Simulation summary

Formula  Symmetry  Case  Method  Remark  Result
Yb3LuCo8  P-4m2  -  PBEsol  doubtful  net magnetic moment μ 0.8 μB per atom
BaOCl  C2/m  -  MACE-MPA-0+D3(BJ) (machine-learned potential)  -  G_VRH 11.72 GPa; VRH Young's modulus 31.17 GPa; VRH Poisson's ratio 0.329
CaV2O6  C2/m  -4.5% isotropic strain within the (001) plane  RS-DDH  -  theoretical min. direct gap 5.524 eV
TiCu2Si  P4/mmm  -  r²SCAN  -  volume per atom 13 Å³ per atom
Ag3AlGa2Se6  C2  -  SevenNet-0 (machine-learned potential)  -  vt (polycrystal) 1.604 km/s; θD from elastic constants 182.5 K
Ru4Zn3NiP4  P-43m  -  PBEsol  -  volume per atom 14 Å³ per atom
Fr2AgYBr2Cl4  I4/mmm  -  TM  -  volume per atom 32 Å³ per atom
RhNiHg2  P4/mmm  -  LDA  without LO-TO splitting  highest Γ-point phonon frequency 212 1/cm
Ba3MgO4  Pm-3m  -  HSE06  -  volume per atom 19 Å³ per atom
SrYIr4  F-43m  using the CaYIr4 cell parameters  HSE06  -  electronic DOS in a window of about ±0.2 eV centered on the Fermi energy 0.686 states/eV per atom
Be2Zn3CdSe2S2Te2  P1  -  WC  doubtful: it includes the strain energy of another functional's geometry  E_mix (ref. Be2Zn3CdSe4Te2 and Be2Zn3CdS4Te2, both P1) 9.747 meV per atom
Mg4ZnCdO6  C2/m  -  PBEsol  -  conduction-band effective mass 0.29 m0
AlSi3C3N  Pm  -  r²SCAN  -  E_f -0.6 eV per atom
Mg5Y3  I4/mmm  -  PET-OMAD-S (machine-learned potential)  -  lowest optical-branch frequency at the BZ center (negative for an imaginary mode) 84.57 1/cm
Mn2Ge  P6_3/mmc  -0.5% isotropic strain within the (0001) plane  HSE06  doubtful  strain energy per atom 0.472 meV per atom; mean biaxial stress (tension positive) -0.788 GPa
NiCoO2  R-3m  using the PtCoO2 cell parameters  r2SCAN+rVV10  -  net magnetic moment μ 0.2 μB per atom
TiCu2Al  Fm-3m  -1.6% biaxial strain in the (001) plane  PET-OMat-S (machine-learned potential)  -  strain energy per atom 2.442 meV per atom; mean biaxial stress (tension positive) -1.751 GPa
Rh2Al3  P-3m1  using the Pt2Al3 cell parameters  MVS  -  electronic DOS in a window of about ±0.2 eV centered on the Fermi energy 0.571 states/eV per atom
Sc2LuAlO6  R-3  -  r²SCAN  -  E_f -3.6 eV per atom
WCo2  Immm  -  PBEsol  -  net magnetic moment μ 0.3 μB per atom
CuInAg  P21/m  -  MACE-MPA-0 (machine-learned potential)  without LO-TO splitting  highest Γ-point phonon frequency 155 1/cm
ZnN6  P21/c  +1.5% uniaxial strain along [010]  optB88-vdW  -  theoretical bandgap 3.5 eV
Ge4Sn3C  Pm  -  MACE-MPA-0 (machine-learned potential)  -  E_f 0.3 eV per atom
SiSSe  Ima2  pressure: 8 GPa  r2SCAN+D3(BJ)  without LO-TO splitting  highest Γ-point phonon frequency 615 1/cm
CaMg5P4  P-3m1  -  r²SCAN  -  θD from elastic constants 480.8 K
InGa3As4  Amm2  -  r²SCAN  -  lowest optical-branch frequency at the BZ center (negative for an imaginary mode) 48.75 1/cm; directionally averaged lattice thermal conductivity κL at 300 K 21.66 W/m-K; isotopically pure lattice thermal conductivity κ_pure at 300 K, averaged over x, y and z 21.89 W/m-K
ScMo2B4  Immm  -  r²SCAN  -  electron-phonon interaction constant lambda 0.404; mean free path of electrons at 300 K 9.541 nm
Sc3TiSn2N2  P3m1  -  PBEsol  -  volume per atom 16 Å³ per atom
Sc3Al2GaN6  P3m1  -  r2SCAN+D3(BJ)  -  theoretical min. direct gap 3.320 eV
Cs2NaInI4  P2/m  -  r2SCAN+SOC  doubtful: it includes the strain energy of another functional's geometry  E_f -1.5 eV per atom
RhGeO4  Cmmm  -  PBEsol+DMFT  -  largest long-lived d-shell local moment in the paramagnetic state 0.413 μ_B; largest instantaneous d-shell magnetic moment 1.357 μ_B; m*/m_band 1.585
Li4HgSb2  R-3m  -  AK13  -  hole effective mass (harmonic mean over directions) 0.593 m0